Calculated properties

Task: estimate the r2SCAN result for monoclinic Ni<sub>4</sub>Au<sub>2</sub>Cu<sub>2</sub>Ag intermetallic (Cm, monoclinic).
Answer: Ag–neighbour distance averaged over the 12 closest atoms 2.676 angstrom and Cu–neighbour distance averaged over the 12 closest atoms 2.637 angstrom

Task: estimate the r2SCAN result for orthorhombic Ag<sub>7</sub>PdAl intermetallic (Imm2, orthorhombic).
Answer: Ag–neighbour distance averaged over the 12 closest atoms 2.876 angstrom

Task: estimate the r2SCAN result for AgAu4In (C2).
Answer: Ag–neighbour distance averaged over the 12 closest atoms 2.951 angstrom and Au–neighbour distance averaged over the 12 closest atoms 2.949 angstrom

Task: estimate the r2SCAN result for orthorhombic Pd<sub>4</sub>AgAu<sub>3</sub>Zn<sub>2</sub> intermetallic (Amm2, orthorhombic).
Answer: Ag–neighbour distance averaged over the 12 closest atoms 2.889 angstrom

Q: What does r2SCAN give for monoclinic PtCd<sub>3</sub>Ag intermetallic (Cm, monoclinic)?
A: The Ag–neighbour distance averaged over the 12 closest atoms is 2.967 angstrom and the Cd–neighbour distance averaged over the 12 closest atoms is 2.973 angstrom.

Task: estimate the r2SCAN result for monoclinic Pd<sub>2</sub>Cu<sub>2</sub>Ag<sub>3</sub> intermetallic (Cm, monoclinic).
Answer: Ag–neighbour distance averaged over the 12 closest atoms 2.776 angstrom and Cu–neighbour distance averaged over the 12 closest atoms 2.763 angstrom

Task: estimate the r2SCAN result for Ag5Pd3 (C2/m).
Answer: Ag–neighbour distance averaged over the 12 closest atoms 2.849 angstrom and Pd–neighbour distance averaged over the 12 closest atoms 2.842 angstrom